Relaxed structures from a DFT study of an O vacancy near the interface of HfO2 on Ga-terminated GaAs(001)

They can include metastable forms and reference structures, such as a clean host or a free molecule. Learned potentials proposed many of the starting structures, and made any amorphous part.

A periodic cell (As40Ga48H2Hf38O86, charge +2), relaxed in r2SCAN:
214
Lattice="11.3358 0 0 0 11.3358 0 0.2078 -0.655 27.7449" pbc="T T T"
Ga 8.275 0.136 0.23
Ga 5.905 2.39 0.191
Ga 3.271 10.814 0.225
Ga 5.526 8.256 0.285
Ga 11.179 2.947 0.403
Ga 2.581 5.482 0.447
Ga 0.437 8.071 0.594
Ga 8.783 5.401 0.82
As 4.347 1.195 1.628
As 7.214 9.639 1.58
As 9.921 1.28 1.69
As 4.24 6.802 1.75
As 7.123 3.952 1.758
As 1.66 9.745 1.782
As 1.422 4.002 1.9
As 10.136 6.962 2.008
Ga 5.809 11.096 3.071
Ga 0.098 11.182 3.087
Ga 2.96 2.59 3.172
Ga 8.582 2.633 3.234
Ga 5.739 5.451 3.155
Ga 8.603 8.405 3.225
Ga 2.935 8.27 3.254
Ga 0.13 5.472 3.391
As 1.502 1.212 4.568
As 7.167 1.188 4.581
As 4.345 4.05 4.591
As 7.17 6.9 4.555
As 4.377 9.737 4.566
As 10.049 9.805 4.594
As 9.973 4.049 4.671
As 1.554 6.909 4.72
Ga 0.102 2.635 6.03
Ga 5.779 2.643 6.008
Ga 8.561 5.503 6.045
Ga 5.771 8.323 6.005
Ga 2.927 11.135 6.003
Ga 8.614 11.183 6.036
Ga 2.973 5.476 6.079
Ga 0.094 8.36 6.051
As 4.346 1.241 7.401
As 1.516 4.06 7.429
As 9.989 6.935 7.425
As 7.178 9.753 7.411
As 10.02 1.256 7.472
As 7.163 4.078 7.472
As 4.371 6.929 7.469
As 1.512 9.761 7.478
Ga 5.762 -0.156 8.834
Ga 2.968 2.677 8.829
Ga 0.084 5.498 8.808
Ga 8.571 8.351 8.84
Ga 0.088 -0.154 8.91
Ga 8.61 2.676 8.902
Ga 5.769 5.524 8.909
Ga 2.933 8.338 8.901
As 7.163 1.245 10.289
As 1.571 1.293 10.254
As 4.332 4.098 10.295
As 10.024 4.142 10.292
As 1.492 6.864 10.253
As 7.173 6.986 10.308
As 4.367 9.793 10.29
As 9.933 9.767 10.276
Ga 0.207 2.757 11.635
Ga 11.349 8.281 11.582
Ga 2.969 -0.097 11.703
Ga 5.768 2.691 11.695
Ga 2.895 5.483 11.743
Ga 8.602 5.586 11.703
Ga 8.485 -0.211 11.775
Ga 5.772 8.419 11.756
As 10.091 1.311 12.898
As 1.49 9.686 12.872
As 7.166 4.194 13.112
As 4.327 6.973 13.075
As 4.372 1.343 13.189
As 9.953 6.988 13.175
As 1.516 4.078 13.264
As 7.062 9.766 13.357
Ga 11.166 10.87 14.095
Ga 8.608 2.622 14.229
Ga 2.756 8.276 14.387
Ga 5.572 5.455 14.49
Ga 0.269 5.806 14.479
Ga 5.995 0.286 14.694
Ga 3.255 2.962 14.657
Ga 8.707 8.484 14.711
O 7.56 1.278 14.905
O 9.807 9.952 14.992
O 1.584 6.997 15.085
O 4.273 4.374 15.338
H 3.275 9.268 15.489
O 0.554 -0.121 15.777
O 9.056 2.963 16.042
O 3.112 2.019 16.207
O 5.932 6.063 16.208
O 11.112 5.433 16.264
O 8.215 7.791 16.406
O 5.818 0.777 16.515
O 10.845 8.124 16.564
O 5.485 9.065 16.747
Hf 7.804 1.466 16.976
Hf 10.456 10.215 16.985
Hf 1.641 0.932 17.072
Hf 1.323 6.998 17.142
O 3.4 7.24 17.113
O 8.732 -0.181 17.245
O 0.749 2.786 17.172
O 3.313 -0.216 17.294
Hf 10.387 3.856 17.274
Hf 4.195 5.259 17.263
Hf 6.424 7.568 17.467
O 2.162 5.156 17.661
Hf 3.738 9.227 17.706
O 1.631 8.981 17.801
Hf 4.54 1.447 17.963
Hf 9.678 7.393 17.985
O 11.338 0.327 18.239
O 4.035 3.51 18.31
O 9.238 5.355 18.306
O 6.532 2.15 18.519
O 9.135 2.346 18.597
O 5.29 6.143 18.718
O 10.275 9.214 18.813
Hf 1.948 3.581 18.889
O 0.159 6.947 18.931
O 2.432 1.567 19.011
O 7.849 7.92 18.962
O 11.219 3.868 19.217
O 4.915 8.57 19.316
O 4.933 0.149 19.407
Hf 0.853 9.03 19.691
Hf 10.571 1.256 19.867
O 2.498 7.406 20.089
O 2.645 10.15 20.101
Hf 7.601 2.297 20.186
Hf 9.653 4.815 20.2
O 8.768 0.604 20.539
Hf 4.471 6.833 20.518
O 2.237 4.655 20.612
O 11.471 -0.488 20.719
O 7.7 4.268 20.744
Hf 4.797 10.066 20.755
Hf 7.903 8.162 20.906
O 0.772 1.986 21.078
O 9.282 6.674 21.084
Hf 2.249 0.504 21.152
O 9.698 2.878 21.154
O 5.009 4.84 21.274
O 6.398 6.917 21.327
Hf 1.44 6.484 21.537
O 6.673 9.785 21.471
O 6.559 1.307 21.613
O 11.146 5.177 21.603
O 0.408 8.277 21.573
O 3.563 2.212 21.721
O 9.133 9.591 21.684
O 4.337 8.41 21.978
O 4.054 -0.099 22.213
Hf 7.924 -0.136 22.216
Hf 3.391 4.127 22.221
Hf 6.678 5.079 22.345
Hf 11.237 3.214 22.523
O 3.221 6.265 22.466
Hf 10.983 9.963 22.638
O 1.532 -0.452 22.801
Hf 10.051 6.398 23.102
Hf 4.789 1.461 23.223
O 1.662 3.908 23.276
O 7.994 6.375 23.262
O 9.596 0.155 23.426
O 6.438 3.148 23.375
O 0.69 6.533 23.587
O 9.949 4.352 23.676
O 10.036 8.414 23.706
Hf 4.227 7.712 23.844
O 0.347 1.943 24.008
O 5.619 5.798 24.023
O 4.015 3.484 24.133
O 6.568 0.439 24.218
O 3.143 1.172 24.519
O 6.142 8.228 24.473
O 2.411 8.359 24.547
O 4.429 9.945 24.591
Hf 2.454 10.451 24.682
O 11.495 10.239 24.782
Hf 7.289 2.487 25.043
Hf 1.979 2.904 25.088
Hf 10.591 0.752 25.248
O 3.456 6.154 25.247
Hf 7.395 6.703 25.186
O 9.574 6.473 25.306
O 7.717 4.466 25.358
Hf 1.507 6.574 25.439
O 9.232 2.269 25.456
O 0.624 4.628 25.617
Hf 4.843 4.705 25.622
Hf 10.032 8.802 25.635
Hf 6.151 9.951 25.553
Hf 9.865 4.427 25.727
O 7.986 8.629 25.97
O 5.811 2.784 26.365
O 0.664 1.774 26.454
O 9.65 10.663 26.502
O 3.205 3.869 26.609
O 11.533 7.888 26.553
O 2.434 10.639 26.605
O 5.985 6.276 26.658
O 7.033 0.297 27.016
O 5.055 9.208 27.174
H 8.572 5.558 27.266
O 1.843 6.257 27.528
O 10.205 3.651 27.615

A periodic cell (As40Ga48H2Hf38O86, charge +1, net moment 1 μB), relaxed in r2SCAN:
214
Lattice="11.3358 0 0 0 11.3358 0 0.2078 -0.655 27.7449" pbc="T T T"
Ga 6.124 2.348 0.067
Ga 8.17 0.23 0.264
Ga 5.482 8.177 0.287
Ga 3.217 10.848 0.293
Ga 2.641 5.423 0.408
Ga 11.06 2.924 0.473
Ga 0.479 8.054 0.574
Ga 8.738 5.38 0.821
As 4.41 1.255 1.558
As 7.192 9.613 1.552
As 9.907 1.223 1.753
As 7.096 3.965 1.794
As 4.242 6.75 1.778
As 1.649 9.728 1.817
As 1.413 3.985 1.858
As 10.129 6.962 1.952
Ga 5.791 11.105 3.028
Ga 2.981 2.574 3.133
Ga 0.133 11.202 3.134
Ga 8.568 2.633 3.239
Ga 5.778 5.473 3.205
Ga 8.599 8.407 3.2
Ga 2.941 8.255 3.263
Ga 0.127 5.476 3.352
As 1.541 1.232 4.598
As 7.149 1.182 4.578
As 4.337 4.056 4.588
As 7.187 6.934 4.595
As 4.382 9.746 4.561
As 10.043 9.806 4.591
As 9.98 4.056 4.662
As 1.54 6.902 4.716
Ga 5.77 2.648 6.004
Ga 0.114 2.654 6.032
Ga 0.086 8.368 6.05
Ga 5.78 8.358 6.021
Ga 2.948 11.143 6.017
Ga 8.608 11.19 6.033
Ga 2.97 5.476 6.079
Ga 8.577 5.512 6.05
As 4.354 1.252 7.422
As 1.516 4.075 7.448
As 9.992 6.948 7.441
As 7.176 9.781 7.438
As 10.02 1.273 7.468
As 7.165 4.088 7.469
As 4.369 6.946 7.467
As 1.51 9.773 7.478
Ga 2.969 2.687 8.842
Ga 0.086 5.518 8.824
Ga 0.088 -0.134 8.91
Ga 5.769 -0.125 8.862
Ga 8.61 2.693 8.906
Ga 5.774 5.542 8.906
Ga 2.932 8.355 8.903
Ga 8.572 8.368 8.852
As 1.565 1.312 10.272
As 7.166 1.276 10.314
As 4.341 4.114 10.299
As 10.021 4.163 10.305
As 1.488 6.889 10.264
As 7.177 7 10.321
As 4.357 9.82 10.3
As 9.928 9.797 10.284
Ga 11.345 8.315 11.588
Ga 2.96 -0.077 11.729
Ga 5.775 2.723 11.721
Ga 0.199 2.78 11.654
Ga 2.899 5.5 11.734
Ga 8.608 5.605 11.73
Ga 8.482 -0.181 11.795
Ga 5.77 8.447 11.754
As 10.078 1.345 12.931
As 1.471 9.712 12.898
As 4.319 6.999 13.051
As 4.382 1.365 13.212
As 7.179 4.212 13.153
As 9.954 7.032 13.193
As 1.526 4.106 13.264
As 7.047 9.799 13.369
Ga 11.129 10.884 14.118
Ga 8.596 2.624 14.305
Ga 2.788 8.322 14.395
Ga 5.574 5.514 14.481
Ga 0.3 5.856 14.469
Ga 6.012 0.333 14.74
Ga 3.262 2.99 14.671
Ga 8.683 8.523 14.736
O 7.584 1.281 15.011
O 9.744 10.017 15.032
O 1.621 7.032 15.095
O 4.279 4.418 15.319
H 3.356 9.298 15.455
O 0.502 -0.086 15.797
O 9.031 2.99 16.116
O 3.112 2.07 16.229
O 11.123 5.475 16.233
O 5.895 6.169 16.184
O 8.179 7.852 16.431
O 5.793 0.874 16.546
O 10.84 8.189 16.562
O 5.458 9.17 16.85
Hf 10.406 10.282 17.024
Hf 1.593 0.984 17.063
Hf 7.767 1.529 17.126
O 0.775 2.849 17.097
Hf 1.354 7.07 17.148
O 3.246 -0.171 17.182
Hf 10.418 3.906 17.245
Hf 4.178 5.309 17.23
O 3.427 7.317 17.185
O 8.68 -0.129 17.344
Hf 6.366 7.633 17.519
O 2.159 5.21 17.677
O 1.627 9.029 17.825
Hf 3.736 9.378 17.871
Hf 4.496 1.427 17.977
Hf 9.656 7.425 17.956
O 11.272 0.443 18.254
O 4.035 3.534 18.281
O 9.306 5.391 18.258
O 6.451 2.055 18.729
O 9.05 2.417 18.71
O 5.319 6.083 18.688
O 10.249 9.246 18.818
Hf 1.991 3.593 18.869
O 0.149 6.989 18.912
O 2.432 1.567 19.006
O 7.852 7.924 18.989
O 4.827 -0.193 19.166
O 11.245 3.811 19.195
O 4.959 8.479 19.369
Hf 0.798 8.989 19.699
Hf 10.484 1.348 19.906
O 2.501 7.303 20.053
O 2.603 10.076 20.059
Hf 9.692 4.82 20.156
Hf 7.462 2.381 20.447
O 7.725 4.437 20.486
Hf 4.481 6.726 20.461
O 8.7 0.737 20.706
O 2.297 4.503 20.663
O 11.44 10.832 20.716
Hf 4.822 9.994 20.787
Hf 7.925 8.115 20.95
O 0.723 1.954 21.127
O 9.349 6.665 21.064
Hf 2.145 0.41 21.153
O 9.739 2.986 21.217
O 6.374 6.893 21.232
O 5.099 4.693 21.254
O 6.258 1.065 21.543
Hf 1.507 6.434 21.535
O 11.217 5.201 21.599
O 0.424 8.235 21.6
O 6.647 9.678 21.586
O 9.108 9.599 21.686
O 3.465 2.004 21.796
O 4.282 8.314 21.93
O 3.861 -0.336 22.223
Hf 3.531 3.912 22.242
Hf 6.805 5.111 22.226
Hf 7.826 -0.156 22.268
O 3.293 6.095 22.389
Hf 11.326 3.281 22.524
Hf 10.937 9.968 22.645
O 7.332 3.178 22.714
O 1.431 -0.43 22.861
Hf 10.1 6.449 23.088
O 8.006 6.611 23.151
Hf 4.68 1.072 23.365
O 1.847 3.812 23.421
O 9.546 0.087 23.47
O 0.768 6.563 23.605
O 10.006 4.456 23.681
Hf 4.211 7.455 23.731
O 10.086 8.427 23.748
O 4.807 3.226 23.905
O 5.651 5.779 23.928
O 6.727 0.648 24.027
O 11.493 2.035 24.071
O 2.897 1.297 24.547
O 5.906 8.272 24.484
Hf 7.28 2.595 24.645
O 2.675 8.435 24.598
Hf 2.401 10.473 24.74
O 4.536 10.721 24.728
O 11.473 10.262 24.852
O 7.603 4.59 25.132
O 3.421 5.946 25.102
Hf 7.327 6.771 25.075
Hf 10.433 0.729 25.247
Hf 1.769 2.82 25.258
O 9.503 6.505 25.305
O 9.084 2.321 25.396
Hf 1.521 6.468 25.462
Hf 4.966 4.602 25.575
Hf 9.749 4.457 25.718
O 0.54 4.654 25.69
Hf 10.011 8.797 25.678
Hf 6.046 9.909 25.719
O 7.926 8.634 25.879
O 5.98 2.786 26.276
O 0.512 1.722 26.511
O 3.26 3.791 26.522
O 0.216 7.844 26.528
O 9.589 10.655 26.546
O 5.941 6.24 26.593
O 2.371 10.625 26.652
O 6.888 0.059 26.842
H 8.486 5.448 27.208
O 4.911 9.1 27.184
O 1.932 6.248 27.524
O 10.134 3.626 27.588

A periodic cell (As40Ga48H2Hf38O86, charge +2), relaxed in HSE06:
214
Lattice="11.3358 0 0 0 11.3358 0 0.2078 -0.655 27.7449" pbc="T T T"
Ga 5.953 2.41 0.077
Ga 8.266 0.068 0.288
Ga 5.467 8.214 0.255
Ga 3.217 10.844 0.256
Ga 11.064 2.935 0.45
Ga 2.633 5.423 0.386
Ga 0.471 8.044 0.558
Ga 8.737 5.369 0.809
As 4.368 1.234 1.578
As 7.173 9.583 1.58
As 9.874 1.251 1.742
As 4.234 6.759 1.746
As 7.101 3.916 1.763
As 1.405 3.989 1.85
As 1.639 9.727 1.793
As 10.121 6.954 1.948
Ga 5.783 11.101 3.044
Ga 2.951 2.579 3.137
Ga 0.083 11.162 3.107
Ga 5.735 5.426 3.162
Ga 2.927 8.25 3.249
Ga 8.593 8.376 3.213
Ga 8.547 2.623 3.271
Ga 0.12 5.471 3.349
As 4.367 9.734 4.549
As 1.497 1.213 4.554
As 7.131 1.171 4.592
As 4.317 4.042 4.584
As 7.163 6.884 4.551
As 10.02 9.79 4.592
As 9.971 4.054 4.657
As 1.531 6.899 4.707
Ga 0.099 2.639 6.022
Ga 5.753 2.643 6.013
Ga 8.558 5.5 6.046
Ga 5.765 8.325 5.995
Ga 0.08 8.358 6.049
Ga 2.916 11.133 5.994
Ga 8.595 11.178 6.044
Ga 2.957 5.475 6.076
As 4.324 1.242 7.402
As 1.503 4.064 7.432
As 9.977 6.941 7.427
As 7.16 9.753 7.418
As 10.011 1.265 7.463
As 7.152 4.082 7.466
As 4.359 6.937 7.46
As 1.497 9.768 7.471
Ga 5.747 -0.144 8.838
Ga 2.956 2.682 8.837
Ga 0.074 5.509 8.811
Ga 8.564 8.36 8.848
Ga 0.08 -0.137 8.911
Ga 8.602 2.688 8.902
Ga 5.766 5.539 8.907
Ga 2.925 8.352 8.897
As 1.48 6.885 10.247
As 1.556 1.31 10.271
As 7.151 1.263 10.286
As 4.331 4.107 10.289
As 10.013 4.159 10.297
As 7.17 6.997 10.318
As 4.347 9.816 10.294
As 9.918 9.796 10.276
Ga 11.344 8.316 11.576
Ga 2.958 -0.075 11.728
Ga 5.771 2.714 11.707
Ga 0.192 2.781 11.652
Ga 2.89 5.497 11.722
Ga 8.605 5.603 11.725
Ga 8.47 -0.181 11.783
Ga 5.77 8.452 11.75
As 10.064 1.346 12.921
As 1.468 9.714 12.893
As 4.319 6.993 13.034
As 7.178 4.2 13.139
As 4.382 1.366 13.208
As 9.958 7.034 13.178
As 1.521 4.108 13.259
As 7.044 9.81 13.364
Ga 11.129 10.894 14.119
Ga 8.596 2.625 14.316
Ga 2.793 8.318 14.38
Ga 5.571 5.501 14.464
Ga 0.304 5.867 14.469
Ga 6.015 0.349 14.746
Ga 3.261 2.994 14.669
Ga 8.694 8.534 14.712
O 7.584 1.291 15.027
O 9.746 10.026 15.031
O 1.629 7.035 15.089
O 4.273 4.423 15.312
H 3.368 9.307 15.438
O 0.49 -0.056 15.798
O 9.036 2.997 16.127
O 3.107 2.076 16.227
O 11.118 5.492 16.232
O 5.907 6.153 16.164
O 8.203 7.834 16.396
O 5.793 0.893 16.553
O 10.873 8.218 16.555
O 5.487 9.162 16.831
Hf 10.401 10.304 17.02
Hf 1.596 0.995 17.067
Hf 7.762 1.54 17.139
O 0.784 2.866 17.114
Hf 1.377 7.092 17.141
O 3.25 -0.158 17.191
Hf 10.424 3.923 17.244
Hf 4.187 5.319 17.22
O 3.446 7.326 17.166
O 8.682 -0.111 17.353
Hf 6.397 7.619 17.478
O 2.171 5.231 17.674
O 1.667 9.034 17.842
Hf 3.772 9.384 17.839
Hf 9.686 7.429 17.924
Hf 4.492 1.439 17.982
O 11.273 0.457 18.259
O 4.034 3.55 18.277
O 9.317 5.4 18.259
O 9.038 2.424 18.736
O 5.33 6.108 18.674
O 6.448 2.054 18.752
O 10.26 9.251 18.805
Hf 1.992 3.612 18.857
O 0.167 7.011 18.898
O 7.875 7.924 18.943
O 2.435 1.591 19.004
O 4.821 -0.178 19.177
O 11.243 3.827 19.196
O 4.949 8.501 19.37
Hf 0.81 9 19.694
Hf 10.483 1.358 19.911
O 2.516 7.309 20.072
O 2.601 10.095 20.106
Hf 9.691 4.829 20.155
Hf 7.464 2.388 20.458
O 7.726 4.435 20.496
Hf 4.499 6.748 20.455
O 8.7 0.754 20.733
O 2.295 4.513 20.672
O 11.443 10.845 20.723
Hf 4.798 10.003 20.786
Hf 7.931 8.15 20.893
O 0.719 1.963 21.136
O 9.325 6.67 21.073
Hf 2.143 0.429 21.177
O 9.747 3.002 21.222
O 6.409 6.909 21.216
O 5.103 4.731 21.267
Hf 1.517 6.447 21.543
O 6.656 9.703 21.535
O 6.271 1.086 21.623
O 11.21 5.222 21.599
O 0.428 8.246 21.594
O 9.108 9.608 21.686
O 3.484 2.013 21.815
O 4.322 8.313 21.937
Hf 3.53 3.934 22.231
Hf 6.819 5.139 22.222
O 3.867 -0.335 22.265
Hf 7.836 -0.162 22.279
O 3.294 6.114 22.41
Hf 11.329 3.304 22.518
Hf 10.945 9.97 22.634
O 7.337 3.201 22.736
O 1.428 -0.417 22.872
Hf 10.092 6.464 23.078
O 8.009 6.604 23.182
Hf 4.694 1.091 23.367
O 1.854 3.825 23.421
O 9.551 0.084 23.476
O 0.76 6.579 23.607
O 10.006 4.474 23.684
Hf 4.236 7.485 23.743
O 10.082 8.434 23.732
O 4.822 3.262 23.91
O 5.669 5.837 23.939
O 6.753 0.604 24.128
O 11.494 2.056 24.071
O 2.903 1.316 24.541
O 5.907 8.356 24.546
O 2.69 8.456 24.588
Hf 7.291 2.623 24.651
Hf 2.423 10.492 24.726
O 4.553 -0.564 24.783
O 11.472 10.264 24.843
O 3.443 5.975 25.112
Hf 7.33 6.818 25.085
Hf 10.444 0.742 25.23
Hf 1.773 2.831 25.246
O 7.583 4.599 25.164
O 9.494 6.528 25.322
O 9.093 2.336 25.391
Hf 1.53 6.474 25.45
Hf 4.972 4.633 25.558
Hf 9.756 4.477 25.71
O 0.543 4.666 25.685
Hf 10.042 8.801 25.654
Hf 6.121 10.024 25.718
O 7.951 8.694 25.883
O 5.956 2.785 26.274
O 0.52 1.727 26.503
O 3.268 3.808 26.511
O 0.23 7.841 26.515
O 9.622 10.65 26.548
O 5.953 6.279 26.592
O 2.361 10.635 26.638
O 6.977 0.153 27.093
H 8.472 5.452 27.209
O 4.97 9.184 27.187
O 1.925 6.247 27.517
O 10.134 3.63 27.577

A periodic cell (As40Ga48H2Hf38O86, charge +1, net moment 1 μB), relaxed in HSE06:
214
Lattice="11.3358 0 0 0 11.3358 0 0.2078 -0.655 27.7449" pbc="T T T"
Ga 8.297 0.355 0.24
Ga 5.529 8.312 0.239
Ga 3.379 10.864 0.196
Ga 5.927 2.67 0.414
Ga 11.089 3.065 0.39
Ga 2.539 5.529 0.455
Ga 0.437 8.146 0.583
Ga 8.708 5.588 0.796
As 7.203 9.771 1.533
As 4.362 1.278 1.648
As 9.946 1.373 1.737
As 4.228 6.876 1.743
As 1.694 9.825 1.756
As 1.371 4.066 1.909
As 7.161 4.145 1.922
As 10.149 7.049 2.022
Ga 0.136 11.248 3.082
Ga 5.811 11.171 3.077
Ga 2.941 2.654 3.165
Ga 5.713 5.595 3.227
Ga 2.93 8.341 3.245
Ga 8.603 8.527 3.184
Ga 8.598 2.717 3.285
Ga 0.12 5.552 3.407
As 1.507 1.281 4.584
As 7.166 1.257 4.598
As 4.324 4.124 4.6
As 7.179 7.032 4.573
As 4.377 9.806 4.569
As 10.058 9.886 4.588
As 9.986 4.129 4.711
As 1.558 6.981 4.729
Ga 2.932 -0.139 6.005
Ga 8.621 -0.085 6.039
Ga 0.111 2.7 6.048
Ga 5.77 2.715 6.008
Ga 8.551 5.591 6.047
Ga 0.091 8.43 6.046
Ga 5.771 8.414 6.024
Ga 2.967 5.541 6.091
As 4.349 1.3 7.405
As 1.522 4.119 7.447
As 9.994 7.002 7.431
As 7.187 9.826 7.428
As 10.027 1.316 7.481
As 7.162 4.146 7.47
As 4.377 6.993 7.473
As 1.513 9.821 7.481
Ga 5.765 -0.093 8.84
Ga 2.973 2.725 8.836
Ga 0.081 5.553 8.81
Ga 8.574 8.407 8.847
Ga 0.09 -0.101 8.916
Ga 8.609 2.736 8.897
Ga 5.77 5.583 8.911
Ga 2.931 8.39 8.899
As 1.576 1.336 10.261
As 7.17 1.3 10.289
As 4.338 4.146 10.293
As 10.029 4.187 10.294
As 1.496 6.909 10.252
As 7.186 7.028 10.313
As 4.371 9.84 10.286
As 9.939 9.817 10.283
Ga 0.211 2.799 11.64
Ga 11.351 8.319 11.581
Ga 2.971 -0.065 11.706
Ga 5.778 2.743 11.69
Ga 2.892 5.515 11.738
Ga 8.614 5.62 11.712
Ga 5.772 8.456 11.745
Ga 8.482 -0.169 11.774
As 10.09 1.347 12.896
As 1.502 9.706 12.873
As 7.18 4.223 13.12
As 4.336 6.995 13.053
As 4.383 1.383 13.167
As 9.967 7.021 13.18
As 1.519 4.116 13.266
As 7.061 9.797 13.345
Ga 11.151 10.879 14.074
Ga 8.608 2.638 14.255
Ga 2.784 8.293 14.393
Ga 5.577 5.487 14.484
Ga 0.279 5.844 14.51
Ga 3.267 2.989 14.649
Ga 6.008 0.327 14.666
Ga 8.689 8.497 14.711
O 7.588 1.273 14.913
O 9.803 9.953 14.97
O 1.639 6.987 15.099
O 4.289 4.395 15.317
H 3.349 9.268 15.465
O 0.532 -0.112 15.749
O 9.04 2.969 16.064
O 3.111 2.033 16.182
O 5.938 6.086 16.198
O 11.092 5.443 16.271
O 8.221 7.801 16.401
O 5.812 0.828 16.471
O 10.9 8.129 16.532
O 5.502 9.1 16.826
Hf 1.638 0.929 17.028
Hf 7.804 1.453 17.004
Hf 10.46 10.197 16.962
O 0.763 2.783 17.145
O 3.296 -0.215 17.173
O 8.743 -0.184 17.228
Hf 1.409 7.027 17.157
O 3.475 7.265 17.184
Hf 10.4 3.845 17.278
Hf 4.22 5.254 17.259
Hf 6.403 7.563 17.505
O 2.193 5.152 17.647
O 1.695 8.987 17.819
Hf 3.8 9.32 17.845
Hf 4.528 1.379 17.938
Hf 9.719 7.347 17.924
O 11.359 0.299 18.21
O 4.054 3.475 18.27
O 9.263 5.319 18.317
O 6.516 1.981 18.613
O 9.123 2.327 18.606
O 5.338 6.052 18.723
O 10.287 9.176 18.765
Hf 1.979 3.551 18.851
O 0.197 6.952 18.895
O 7.895 7.81 18.941
O 2.468 1.531 18.966
O 4.89 -0.181 19.174
O 11.237 3.826 19.202
O 5 8.444 19.361
Hf 0.857 8.976 19.679
Hf 10.583 1.172 19.854
O 2.522 7.326 20.08
O 2.675 10.082 20.095
Hf 9.626 4.711 20.2
Hf 7.629 2.161 20.255
O 8.806 0.477 20.488
Hf 4.498 6.737 20.526
O 2.26 4.584 20.593
O 0.164 10.767 20.706
O 7.704 4.131 20.816
Hf 4.823 9.973 20.788
Hf 7.89 8.037 20.883
O 0.784 1.893 21.061
O 9.718 2.763 21.122
O 9.264 6.555 21.105
Hf 2.268 0.433 21.174
O 5.022 4.733 21.313
O 6.417 6.787 21.363
O 6.722 9.686 21.365
Hf 1.438 6.403 21.502
O 0.431 8.2 21.548
O 11.143 5.095 21.559
O 6.671 1.175 21.741
O 3.515 2.157 21.739
O 9.188 9.429 21.651
O 4.351 8.326 21.953
Hf 8.017 -0.331 22.209
O 4.113 -0.106 22.164
Hf 3.38 4.055 22.233
Hf 6.669 4.945 22.423
O 3.216 6.198 22.441
Hf 11.256 3.137 22.479
Hf 11.023 9.864 22.64
O 1.566 10.777 22.789
Hf 10.037 6.318 23.093
O 9.699 0.092 23.331
Hf 4.752 1.441 23.349
O 1.638 3.866 23.255
O 7.985 6.238 23.317
O 0.678 6.441 23.544
O 6.387 3.035 23.566
O 9.932 4.263 23.588
O 10.074 8.331 23.727
Hf 4.161 7.621 23.836
O 0.346 1.911 24.007
O 5.589 5.647 24.055
O 3.933 3.406 24.183
O 3.072 1.091 24.524
O 6.08 8.028 24.454
O 2.324 8.291 24.536
O 4.372 9.762 24.458
O 6.167 0.566 24.635
Hf 2.429 10.373 24.694
O 11.49 10.207 24.795
Hf 1.938 2.895 25.092
Hf 10.574 0.71 25.21
O 3.371 6.117 25.222
Hf 7.391 6.555 25.25
Hf 7.186 2.356 25.313
O 9.599 6.337 25.302
Hf 6.166 9.819 25.299
O 9.193 2.197 25.357
Hf 1.43 6.549 25.424
O 7.761 4.399 25.505
Hf 9.857 4.294 25.613
O 0.622 4.565 25.588
Hf 9.944 8.777 25.636
Hf 4.77 4.68 25.675
O 7.949 8.47 25.992
O 0.556 1.797 26.471
O 9.561 10.659 26.467
O 5.733 3.005 26.585
O 3.114 3.867 26.643
O 11.456 7.891 26.557
O 2.482 10.609 26.606
O 5.877 6.263 26.665
O 5.125 9.27 27.128
O 7.304 0.907 27.176
H 8.277 5.907 27.473
O 1.798 6.288 27.517
O 10.065 3.749 27.596
